Calculated properties

SiH3Cl adsorbed on Si-terminated TaSi2(10-12) precovered with 7.9 CH3O per nm², 1.53 nm² cell; rev-vdW-DF2 (remark: the surface itself rearranges; an adsorbed state may be short-lived; it may split as it lands; the layer has a lower arrangement that the search missed; the search may have missed a lower arrangement of the layer; may include a further rebuilding of the surface); shortest bond from adsorbate Si to surface Ta: 2.52 Å; shortest bond from adsorbate Si to surface Si: 2.87 Å; shortest bond from adsorbate H to surface Ta: 1.85 Å; shortest bond from adsorbate Cl to surface Ta: 2.65 Å; longest Si-H bond length within the adsorbate: 1.82 Å; Si-Cl bond length within the adsorbate: 2.34 Å